Task: estimate the HSE06 hybrid DFT result for a (110) film of Ta5W4Ru (about 9 Å thick, with Co for the outermost Ru).
Answer: density of states within about 0.2 eV of the Fermi energy 0.614 states/eV per atom